surface-bound NH$_{2}$ on the mixed Si/Ti-terminated (0001) plane of Ti$_{5}$Si$_{3}$, 1.44 nm² of surface per periodic cell by rev-vdW-DF2 => work function Φ at 11.1 nm⁻² 2.77 eV, layer-averaged Bader charge of the adsorbates at a surface density of 11.1 nm⁻² -0.70 e
α-cristobalite SiO2(101) with 4.9 single silanols per nm², band of the Si-O stretch of OH bonded to Si (mixed with the torsion of OH bonded to Si; 2 modes per cell) at the reacting site after the step O-H* + Hf(NEtMe)4 → O-Hf(NEtMe)3* + HNEtMe, 1.6 nm² cell by rev-vdW-DF2 (remark: such values missed their lab check in r2SCAN+rVV10; the product may have lower forms) => ω$_{harm}$ (intensity-weighted mean) 953 1/cm
InP (F-43m) with Y on 3.12% of the In sites (6.1×10²⁰ cm⁻³), periodic array of neutral dopants, at the undoped r2SCAN+rVV10 lattice, no spin-orbit coupling by HSE06 on r²SCAN geometries (remark: not checked against measurements) => centre of the Y d level in the conduction band measured from the top of the valence band 3.03 eV, energy above the valence band edge of the bottom of the conduction-band Y d level 3.03 eV, top of the Y d states in the conduction band, measured from the valence band maximum 3.03 eV, Y d-level filling in the conduction band 0.0 %, fraction of the conduction-band Y d level localized on Y 31 %
a-Ga-Zn-O (cation ratio Ga:Zn = 5:1), O atom (bonded to 3 Ga; 2.45 Å from the defect) at an O vacancy holding one H (charge +1; as H on metal; the missing O was bonded to 3 Ga; nearest metals Ga at 1.6 Å, Ga at 2.0 Å, Ga at 3.0 Å, Ga at 3.1 Å and Zn at 3.3 Å) by r2SCAN (remark: not checked against measurements; a learned potential made the glass; includes a lasting rearrangement of the glass; without the cell's charged background, about 0.2 eV higher per unit of positive charge; with the core hole its sign may differ) => initial-state chemical shift of the O 1s binding energy from its mean in the defect-free film 0.42 eV, initial-state chemical shift of the O 1s XPS binding energy from the same atom's defect-free value 0.07 eV
cubic NbC [Fm$\bar{3}$m], N bound to the Nb vacancy, N neighboring 5 Nb, matrix C moved off the regular sites, counting the energy to form the vacancy, NH$_{3}$ as N source and H$_{2}$ as by-product, removed Nb sent to its elemental reservoir by PBEsol on rescaled r²SCAN geometries (remark: not checked against measurements; the defect's cell may have distorted, which slightly raises its energy) => dissolution energy neglecting zero-point vibrations 5.70 eV, E$_{sol}$ incl. r2SCAN ZPE 5.27 eV
a-In-Ga-O (cation ratio In:Ga = 2:1), Ga atom (bonded to 4 O at 1.83 to 1.90 Å), defect-free quenched configuration #6 by r²SCAN with semicore states (remark: such values missed their lab check; a learned potential made the glass) => ⁷¹Ga quadrupole coupling constant (C_Q) 10.8 MHz
bare Pt(111) substrate, ordered monolayer of the phosphonic acid C12H11O3P (R-PO(OH)2 → RPO3H* + ½ H2, R = biphenyl-4-yl), areal density 4.28 nm⁻², 2-molecule supercell by BEEF-vdW on rev-vdW-DF2 geometries (remark: this kind of calculation missed its lab check; such changes were mostly too negative) => work function change upon coating -1.92 eV
gaseous MoFCl3, name: trichlorofluoromolybdenum by G0W0@ωB97X-D3(BJ)//ωB97X-D3(BJ) (remark: not checked against measurements) => ionisation energy of occupied level 1, counted from the highest, degenerate levels grouped 9.4 eV, ionisation energy of occupied level 2, counted from the highest, degenerate levels grouped 11.9 eV, ionisation energy of occupied level 3, counted from the highest, degenerate levels grouped 12.2 eV, ionisation energy of occupied level 4, counted from the highest, degenerate levels grouped 12.5 eV, ionisation energy of occupied level 5, counted from the highest, degenerate levels grouped 13.1 eV, ionisation energy of occupied level 6, counted from the highest, degenerate levels grouped 13.7 eV
aqueous Sc-N scission with the HF/H$_{3}$O⁺ pair as the etchant (ScCl$_{2}$(H$_{2}$O)-NHSc(OH)$_{2}$(H$_{2}$O) cluster for ScN), extra explicit H2O: 3, etchant: 1 mol/L, preassociated, pathway: metal binds incoming ligand first by r²SCAN-D4/SMD//B3LYP-D4 (remark: this method missed its lab check; includes the metal's uptake of water; the metal may hold too few waters; forms with a further bridge, which can be much lower, were left out) => complexation free energy at 25 °C (reactant complex minus separated reactants) -154.3 kJ/mol, Gibbs free energy change at 25 °C from the separated reactants to transition state 1 (Sc-F bond-forming step) -123.4 kJ/mol, ΔG of the intermediate vs. separated reactants (bond intact, new ligand other than H2O on the metal, 25 °C) -182.9 kJ/mol, relative free energy of the product complex (PC) at 25 °C, with the sum of the isolated reactants set to zero -257.2 kJ/mol
α-MoO$_{3}$(010)-supported Co_4 cluster (bare support), prior to any reaction with the substrate by r²SCAN+rVV10 (remark: this method missed its lab check; may include a change of the surface itself; an atom lies within the surface; the flat form isn't level) => relative energy of the upright or heaped isomer with respect to the flat-lying isomer 0.32 eV
amorphous InGaZnO_x (In/Ga/Zn molar ratio 2/1/2), Zn atom (bonded to 5 O; 3.09 Å from the defect) at an O vacancy with one H 2.1 Å away (charge -1; as H on metal; the missing O was bonded to 3 In and 1 Zn; the metals nearest to the vacant site are Zn at 1.7 Å, In at 1.7 Å, In at 2.1 Å, In at 2.6 Å and Zn at 3.6 Å) by HSE06 on r²SCAN geometries (remark: such values missed their lab check; a learned potential made the glass; it may ionize in a larger cell; metals trap two of the electrons, and in HSE06 such forms are almost never as stable as charge +1; the sign means little, as η is near 1) => ⁶⁷Zn quadrupolar coupling constant C_Q 19.4 MHz
bare θ-TaN(0001), ending in Ta, surface Ta atom (bonded to 3 N, and to N of the adsorbate; 0.1 Å above the adsorbate-free surface's top heavy atom) beside reacted SiMe2(NMe2)2 (split into C4H12NSi (on Ta) and C2H6N (on Ta)), areal coverage of 1.12 per square nanometer by PBEsol ΔSCF on r²SCAN+rVV10 geometries (remark: its lab check passed, but had no case like this; the surface is metastable, as it has a lower form; other products may be lower) => tantalum 4f7/2 core-electron binding energy shift (ΔCEBE) from the same level in the substrate -0.63 eV
fully strained Si$_{0.5}$Ge$_{0.5}$ epilayer on (001)-oriented silicon, Si atom (bonded to 2 Si at 2.36 to 2.37 Å and 1 Ge at 2.56 Å; 2.0 Å from the defect's centre; 0.8 Å into the Si from the interface) at a Ge vacancy (charge 0; 0.7 Å into the Si0.5Ge0.5 from the interface) in a stack by r²SCAN ΔSCF on HSE06 geometries (remark: atoms' shifts narrowly missed their lab check; one small model of the interface; includes a wider rearrangement of the stack; atoms move off their sites; the frozen core made Si's shifts 12% too large in test molecules; includes this model's interface dipole) => ΔE$_{B}$(Si 2p) with respect to the mean E$_{B}$ inside the Si$_{0.5}$Ge$_{0.5}$ without the defect -0.06 eV
c-Si, (Cu$_\text{i}$–Sn$_\text{Si}$) defect complex, charge 0, spin 1/2, about C2v symmetry, nucleus: Si with 4 Si at 2.34 to 2.36 Å, 4.77 Å from the atom with the most spin, mean of 2 alike by r²SCAN on HSE06 geometries (remark: probably depends on the cell's size; the isotropic part lacks core polarization) => Si-29 contact hyperfine constant -51.8 MHz, ²⁹Si anisotropic HFCC A$_{aniso}$ (A∥ = A$_{iso}$ + 2A_aniso) -1.64 MHz
bare (0001)-oriented β-Si$_{3}$N$_{4}$ surface, O atom (bonded to C, and to Si of the surface) of intact adsorbed HCOOH, areal coverage of 0.67 per square nanometer by r²SCAN+rVV10 (remark: the surface is metastable, as it has a lower form; at best metastable, as a reacted form is lower) => d(O–C) 1.38 Å, r(O_ads–Si_surf) 1.65 Å, height relative to the topmost heavy atom of the surface before adsorption 1.0 Å
C(100)-(2×1) diamond surface bearing two F per surface dimer, one on each atom, etch step (*C)2(*CF)CF + HF(g) → (*C)2CF2 + *CHF (HF breaking the C-C dimer bond), computational cell spanning 1.01 nm² in the surface plane by transition-state theory on HSE06-D3(BJ)//r²SCAN+rVV10 with a ωB97M-V cluster correction (remark: r2SCAN+rVV10 missed its lab check on barriers) => base-10 logarithm of the reaction rate in s⁻¹ per unoccupied site, starting from the gaseous reactant at 1 Torr and 25 °C -110.9, base-10 logarithm of the reaction rate in s⁻¹ per unoccupied site, starting from the gaseous reactant at 1 Torr and 250 °C -62.2, base-10 logarithm of the reaction rate in s⁻¹ per unoccupied site, starting from the gaseous reactant at 1 Torr and 600 °C -36.3
zircon-type HfSiO$_{4}$, point defect Cu$_\text{Hf}$, charge +1, spin 2, about C1 symmetry, nucleus: Cu with 5 O at 1.93 to 2.06 Å, part of the defect and with the most spin by PBEsol on HSE06 geometries (remark: transition-metal guests' couplings missed their lab check; a lower, rearranged state exists; the orbital term is left out, and may be large) => ⁶³Cu anisotropic hyperfine constant b (A∥ = a + 2b) 4.58 MHz
Al(N(CH3)2)(acac) adsorbed on Al-terminated Ni2Al3(10-11), acac: acetylacetonate by rev-vdW-DF2 => q$_{ads}$ (Bader) -1.23 e, Δφ on adsorption at 1.93 nm² per adsorbate -0.52 eV, harmonic ν$_{max}$ of the adsorbate 3062 1/cm
GaF3(01-12) at its sixfold site, ligand transfer F* + SiHCl(CH3)2 → Cl* + SiHF(CH3)2, which hands Cl to a top Ga atom (originally bonded to 6 F), 2.01 nm² cell by HSE06-D3(BJ)//r²SCAN+rVV10 (remark: r2SCAN+rVV10 missed its lab check on barriers; a lower path may exist) => forward activation barrier starting from the adsorbed reactant 0.96 eV, energy of the transition state relative to the isolated reactants -0.14 eV, reverse barrier from the adsorbed products 1.69 eV
gas-phase abstraction Rh(EtCp)(cod) + H → Rh(cyclo[C(CH2CH2)CHCHCHCH])(cod) + H2, cod: 1,5-cyclooctadiene by PBE0-D3(BJ)//ωB97X-D3(BJ) (remark: the same calculation in ωB97M-V missed its lab check on activation energies) => enthalpy barrier at 298 K with respect to the free reactants on the doublet potential energy surface 24.1 kJ/mol
In diffusion along the Σ7 (21-30)[0001] symmetric tilt grain boundary in hcp Ru by PBEsol (remark: the same calculation in r2SCAN missed its lab check) => segregation energy from the energetically most favorable site in bulk ruthenium (negative if exothermic) -1.85 eV
reactant complex of the gas-phase abstraction Cu(Me-amd) + O → Cu(CH3NC(CH3)NCH2) + OH, triplet; Me-amd: N,N'-dimethylacetamidinate by ωB97X-D3(BJ) => length of the C–H bond that is cleaved in the reaction 1.10 Å, C-H Mayer bond order (bond broken by the reaction) 0.97, O-H bond distance (bond that forms during the reaction) 4.34 Å, Mayer bond order for the oxygen–hydrogen bond established in the course of the reaction 0.00
wurtzite GaN, (Fe$_\text{Ga}$–Al$_\text{Ga}$) defect complex, charge 0, spin 5/2, about C1 symmetry, nucleus: Ga with 4 N at 1.94 to 1.95 Å, 3.18 Å from the atom with the most spin, the lower in isotropic coupling's size of 2 such by PBEsol on HSE06 geometries => e²qQ/h for ⁶⁹Ga 3.88 MHz, Voronoi spin population of the atom 0.013 electrons
fourth transition state in the aqueous cleavage of the Si-N bond of Si(OH)F2-NHSiH3 (a cluster model of silicon nitride) by F⁻ with NH4⁺, 3 further explicit waters, etchant at 1 mol/L, its parts already together, associative path; at this point: Si-N breaks by ωB97M-V/SMD//B3LYP-D4 => Wiberg bond index (WBI) for the Si-N bond to the departing group 0.25, charge of the central Si in Knizia's intrinsic atomic orbital scheme 1.99 e, leaving N atom charge (IAO) -0.97 e
CH$_{3}$* → CH$_{2}$* + H* on C-precovered, Al-terminated Al$_{3}$Ti(110) (12.1 C/nm²), 1.4 nm² of surface per periodic cell by harmonic transition-state theory on rev-vdW-DF2 (remark: this method missed its lab check on clean surfaces' barriers; the surface itself rearranges; the layer rearranges into a lower form than its reference; the layer has a lower arrangement that the search missed; counts from the reactant's rearranged layer; the search may have missed a lower arrangement of the layer; may include a further rebuilding of the surface) => decadic logarithm of the forward rate coefficient in s⁻¹ at 200 °C 1.3, decadic logarithm of the forward rate coefficient in s⁻¹ at 300 °C 3.3, decadic logarithm of the forward rate coefficient in s⁻¹ at 400 °C 4.6
amorphous InGaZnO_x (In/Ga/Zn molar ratio 1/1/2), Zn atom (bonded to 4 O; 3.10 Å from the defect) at an O vacancy with one H 4.8 Å away (charge -1; as H on metal; the missing O was bonded to 1 In and 2 Zn; the metals nearest to the vacant site are In at 1.4 Å, Zn at 2.0 Å, Zn at 2.5 Å, Zn at 3.1 Å and Zn at 3.3 Å) by LAK on r²SCAN geometries (remark: such values missed their lab check; a learned potential made the glass; metals trap two of the electrons, and in HSE06 such forms are almost never as stable as charge +1) => ⁶⁷Zn quadrupolar coupling constant C_Q -20.9 MHz
w-AlN, (Y$_\text{Al}$–Y$_\text{Al}$) defect complex, charge -1, spin 1/2, about Cs symmetry, nucleus: Al with 4 N at 1.79 to 1.92 Å, 3.28 Å from the atom with the most spin by PBEsol on HSE06 geometries (remark: the isotropic part lacks core polarization) => isotropic ²⁷Al HFCC 17.4 MHz, b(²⁷Al) = (A$_{∥}$ − A$_{iso}$)/2 0.41 MHz
a-Ga-Zn-O (cation ratio Ga:Zn = 1:1), O atom (of a hydroxyl; neighbours Ga at 1.83 Å (which has 4 O), Ga at 1.92 Å (5 O); H at 1.013 Å; 1.01 Å from the defect) at interstitial H (charge +1; as a hydroxyl; nearest metals Zn at 2.5 Å, Ga at 2.5 Å, Ga at 2.5 Å, Ga at 2.6 Å and Zn at 2.8 Å) by LAK with a full core hole on r²SCAN geometries (remark: such values missed their lab check; a learned potential made the glass; includes a lasting rearrangement of the glass) => O K-edge XANES onset shift (same atom, with defect minus without) 1.21 eV, centre-of-gravity shift of the O K-edge absorption spectrum with respect to the same atom in the defect-free cell 0.99 eV
O-doped wurtzite Al$_{0.75}$Sc$_{0.25}$N with O on 6.25% of anion sites and charge-compensating vacancies on 2.08% of cation sites, (0001) thin film, in-plane biaxial strain 0%, one Al$_{35}$Sc$_{12}$N$_{45}$O$_{3}$ quasirandom supercell, homogeneous ferroelectric switching along the path through the planar h-BN-like configuration by LDA (remark: the same calculation in r2SCAN+rVV10 missed its lab check; real films switch at far lower fields) => theoretical intrinsic coercivity from the steepest slope of the polarization-reversal path, forward 24.8 MV/cm, intrinsic E$_{c}$ from the steepest slope of the path (backward) 23.6 MV/cm
amorphous Ta$_{2}$O$_{5}$ with 4.7 OH groups/nm², surface O atom (bonded to 2 Ta; 1.9 Å below the adsorbate-free surface's top heavy atom) beside the adsorbed product of the step O-H* + O-AlMe(OiPr)* → (O)2Al(OiPr)* + CH4 (earlier: AlMe2(OiPr) monomer binds at O-H and loses Me as CH4), areal coverage of 0.79 per square nanometer by r²SCAN ΔSCF on r²SCAN+rVV10 geometries (remark: its lab check passed, but had no case like this; one small patch, and a learned potential made the glass; the surface is metastable, as it has a lower form; the product may have lower forms) => binding energy E$_{b}$ of the oxygen 1s level with respect to the vacuum level of the surface without adsorbates (calibrated to one measured line) 534.69 eV, oxygen 1s core-electron binding energy shift (ΔCEBE) from the same level in the substrate -0.54 eV, O 1s initial-state shift vs. the substrate line -0.52 eV, ΔBE_final(O 1s) vs. substrate peak -0.02 eV
monolayer of WS2, one impact of a neutral 15 eV Ar atom, incident along the normal, on a line that passes 0.49 Å from S at the top and 1.42 Å from W 1.6 Å below the top, slab at 0 K, depths below the host's highest atom, negative above it by r²SCAN molecular dynamics (remark: one trajectory, not a mean) => instantaneous penetration depth of the projectile at 1.3 fs -3.69 Å, instantaneous penetration depth of the projectile at 8.9 fs -3.04 Å, instantaneous penetration depth of the projectile at 16.7 fs -2.39 Å, instantaneous penetration depth of the projectile at 25.1 fs -1.75 Å, instantaneous penetration depth of the projectile at 29.3 fs -1.51 Å, instantaneous penetration depth of the projectile at 42.4 fs -1.15 Å
a-In-Zn-O (cation ratio In:Zn = 1:1), H atom (of a hydroxyl; nearest O at 1.002 and 1.64 Å; its O has Zn at 2.08 Å (which has 4 O), In at 2.25 Å (5 O), In at 2.39 Å (6 O)) at interstitial H (charge -1; as a hydroxyl; nearest metals In at 2.6 Å, Zn at 2.6 Å, In at 2.6 Å, In at 2.9 Å and Zn at 2.9 Å) by r2SCAN (remark: such values missed their lab check, which had only other elements; a learned potential made the glass; metals trap two of the electrons, and in HSE06 such forms are almost never as stable as charge +1; includes a lasting rearrangement of the glass) => ²H NMR quadrupolar coupling parameter C_Q 0.187 MHz, η (EFG) 0.03